DFT results

formula  space group  case  theory  mean atomic volume [A^3/atom]
Ti₃W₂Al  P4/mmm  -  r²SCAN  16.1
Hf2NbTiN2  Amm2  -  PET-MAD-S 1.6 (machine-learned potential)  14.1
CaLuS₂  R-3m  -  DFT-LDA  19.6
LuInSe2  R3m  +0.5% biaxial strain in the (0001) plane  PET-MAD-S 1.6 (machine-learned potential)  27.9